Computed values

Experimentally, Cr2GaN (P63/mmc) has a density of 6.82 g/cm³ (theoretical density from lattice parameters). With r2SCAN+rVV10, we obtain for MAX-phase Cr2GaN a ρ of 6.77 g/cc, a decomposition energy ΔE_d (compound minus competing phases) of 31 meV per atom, a cohesive energy of 4.33 eV atom⁻¹ and a density of states at the Fermi level of 0.48 per eV per atom.
In the lab, Cd(OH)2 (hexagonal, P-3m1) shows a formation enthalpy of -560.7 kJ/mol, or -1.162 eV/atom (298 K). With r2SCAN+D4, we obtain for Cd(OH)2 (Fdd2) a formation enthalpy of -1.2 eV atom⁻¹.
With r²SCAN, we obtain for VCo2Ga5 (P42/m) a decomposition energy ΔE_d (compound minus competing phases) of 108 meV per atom and a density of states at the Fermi level of 0.57 per eV per atom.
In the lab, BaSO4 (barite, Pnma) shows a formation enthalpy of -1465 kJ/mol (298 K). With GGA-PBE, we obtain for cubic barium sulfate a formation enthalpy of -2.1 eV atom⁻¹.
With r²SCAN, we obtain for KNa4Au (I4/mcm) a net magnetic moment μ of 0.0 μB/atom.
With r2SCAN+U, we obtain for Na4Tl3FeO8 (C2/m) a formation enthalpy of -1.4 eV atom⁻¹.
Calculations on full-Heusler Fe2TaAl (Fm-3m) with GGA-PBE yield an atomic volume of 13 Å³/atom.
With HSE, we obtain for Cs2ThTeO6 (Fm-3m) a computed energy band gap of 4.4 eV.
With r2SCAN+U, we obtain for Cr11WO18 (P3) a net magnetic moment μ of 0.0 μB/atom.
Calculations on NdNiAs (P63/mmc) with GGA-PBE yield an atomic volume of 20 Å³/atom.
With r²SCAN, we obtain for Na3BiMg2O6 (C2/m) a high-frequency dielectric constant ε_∞ (r2SCAN) of 3.80.
Calculations on MnPdO3 (R-3) with r2SCAN+U yield a formation enthalpy of -1.2 eV atom⁻¹.
With r2SCAN+U, we obtain for Mg4Mn2SiO8 (I4/mmm) an atomic volume of 10 Å³/atom.
Calculations on GdCrB4 (Cmmm) with r²SCAN yield a B_0 of 198 GPa.
Calculations on Tl3ZnCl5 (Fm-3m) with r2SCAN+rVV10 yield a B_0 of 18 GPa.
With r2SCAN+U, we obtain for Ni9O8F2 (C2/m) a decomposition energy ΔE_d (compound minus competing phases) of 34 meV per atom.